First-principles data

Ga8Se3S5 in P1, neutral antisite sulfur on the selenium sublattice (site 1 of 3), 32-atom cell, chemical potentials of the pure elements
functional: r2SCAN+D3(BJ)
defect formation energy: -0.37 eV

Si2CGe in Pmm2, neutral silicon vacancy defect (site 5 of 6), 48-atom cell, chemical potentials of the pure elements
functional: HSE06
remark: doubtful: it includes the strain energy of another functional's geometry
defect formation energy: -0.36 eV

Ga3NAs2 in Pmm2, neutral nitrogen vacancy defect, 24-atom cell, chemical potentials of the pure elements
functional: r2SCAN
defect formation energy: 1.74 eV

PbSnSe2 in P-1, neutral Pb vacancy, 32-atom cell, from the pure elements
functional: SG4
remark: doubtful: it includes the strain energy of another functional's geometry
defect formation energy: 1.39 eV

TiMo3S7Se in Pm, neutral S-on-Mo antisite (next to 5 S and 1 Se), 24-atom cell, from the pure elements
functional: rVV10
defect formation energy: 5.12 eV

TeI4 in P-1, neutral lithium interstitial, I-rich limit, 30-atom supercell
functional: HSE06+D3(BJ)
remark: doubtful: it includes the strain energy of another functional's geometry
defect formation energy: -1.69 eV

Ba2TiNbO6 in P4/mmm, neutral native titanium interstitial, 30-atom cell, chemical potentials of the pure elements
functional: r2SCAN
remark: doubtful: two programs disagree under PBEsol
defect formation energy: 5.18 eV

Rb2WClBr5 in I4mm, neutral tungsten vacancy defect, 36-atom cell, chemical potentials of the pure elements
functional: rMS-RPBEl
remark: doubtful: it includes the strain energy of another functional's geometry
defect formation energy: 1.53 eV

ZrSi2C3 in Pmm2, neutral Zr interstitial, 24-atom cell, from the pure elements
functional: LDA
remark: doubtful: it includes the strain energy of another functional's geometry
defect formation energy: 0.92 eV

Pd2Ni12Ge7 in P-6, neutral germanium vacancy defect (site 1 of 3), 42-atom cell, chemical potentials of the pure elements
functional: PBEsol
defect formation energy: 2.86 eV

HfMoAs in P31m, neutral hydrogen interstitial, 27-atom cell, chemical potentials of the pure elements
functional: r2SCAN+D3(BJ)
defect formation energy: -0.09 eV

La12Y3In in P4/mmm, neutral La vacancy (site 3 of 5), 32-atom cell, from the pure elements
functional: PET-OMat-S (machine-learned potential)
defect formation energy: 1.62 eV

Y3Cu2Ga7 in R-3m, neutral gallium vacancy defect (6-fold site), 48-atom cell, chemical potentials of the pure elements
functional: optB88-vdW
remark: doubtful: it includes the strain energy of another functional's geometry
defect formation energy: 0.93 eV

Ti4TaRu3Cu2 in Cm, neutral antisite copper on the ruthenium sublattice (site 1 of 3), 30-atom cell, chemical potentials of the pure elements
functional: PET-OMat-S (machine-learned potential)
defect formation energy: 1.05 eV

HfNbCN in P3m1, neutral hafnium vacancy defect (next to 6 N), 32-atom cell, chemical potentials of the pure elements
functional: rev-vdW-DF2
remark: doubtful: it includes the strain energy of another functional's geometry
defect formation energy: 4.06 eV

Cd4Zn3S6Se in R3m, neutral sulfur vacancy defect (site 5 of 6), 42-atom cell, chemical potentials of the pure elements
functional: r2SCAN
defect formation energy: 4.15 eV

BaGdCl5 in C2/c, neutral Cl vacancy (site 1 of 3), 28-atom cell, from the pure elements
functional: PBEsol
defect formation energy: 2.98 eV

Mg2Pt3Si in R-3m, neutral magnesium vacancy defect, 24-atom cell, chemical potentials of the pure elements
functional: rSCAN
remark: doubtful: it includes the strain energy of another functional's geometry
defect formation energy: 1.84 eV

Ga2AlNP2 in Cm, neutral native gallium interstitial, 36-atom cell, chemical potentials of the pure elements
functional: PBEsol
defect formation energy: 1.10 eV

CaNiSi3 in I4mm, neutral Si vacancy (5-fold site), 25-atom cell, from the pure elements
functional: LDA
remark: doubtful: it includes the strain energy of another functional's geometry
defect formation energy: 1.46 eV

SnGe5 in Cm, neutral antisite tin on the germanium sublattice (site 10 of 10), Ge-rich limit, 36-atom supercell
functional: r2SCAN
defect formation energy: -0.21 eV

Mg2Pb2Se3Te in P1, neutral magnesium vacancy defect (next to 4 Se and 2 Te), 32-atom cell, chemical potentials of the pure elements
functional: PET-OMat-S (machine-learned potential)
defect formation energy: 2.45 eV

Sr2HfSnO6 in P21/c, neutral oxygen vacancy defect (site 2 of 3), 40-atom cell, chemical potentials of the pure elements
functional: PBEsol
defect formation energy: 4.76 eV

IrNi3CuAl5 in P4mm, neutral antisite aluminum on the nickel sublattice (next to 8 Al), 40-atom cell, chemical potentials of the pure elements
functional: r2SCAN
defect formation energy: 1.63 eV

CaB12Sn in Fm-3m, neutral native tin interstitial, 56-atom cell, chemical potentials of the pure elements
functional: PET-OMAD-S (machine-learned potential)
defect formation energy: 4.60 eV

Ba2In7Al in P-4m2, neutral indium vacancy defect (site 3 of 5), 30-atom cell, chemical potentials of the pure elements
functional: SOGGA11
remark: doubtful: it includes the strain energy of another functional's geometry
defect formation energy: 0.39 eV

Nb5W in Cmmm, neutral W-on-Nb antisite (next to 8 Nb), 24-atom cell, Nb-rich
functional: r2SCAN+D3(BJ)-ATM
defect formation energy: 0.04 eV

Mg8ScPt6 in R-3, neutral magnesium vacancy defect (11-fold site), 30-atom cell, chemical potentials of the pure elements
functional: PET-OMat-S (machine-learned potential)
defect formation energy: 2.09 eV

SrCrF4 in I4/mcm, neutral fluorine vacancy defect, 24-atom cell, chemical potentials of the pure elements
functional: LAK
remark: doubtful: it includes the strain energy of another functional's geometry
defect formation energy: 6.21 eV

Zn2Ga in I4/mmm, neutral zinc vacancy defect, Ga-rich limit, 27-atom supercell
functional: PBEsol
defect formation energy: 0.31 eV

Ba3CaRu2O9 in P63/mmc, neutral nickel interstitial, 30-atom cell, chemical potentials of the pure elements
functional: HSE06
remark: not the ground state
defect formation energy: -0.06 eV

Sn4TeS7, neutral tin vacancy defect (next to 6 S) in a sheet, 36-atom cell, chemical potentials of the pure elements
functional: r2SCAN
defect formation energy: 4.13 eV